First-principles data

InAlGa2As3Sb in #8 by evGW0@r2SCAN => calculated Eg (direct) 1.076 eV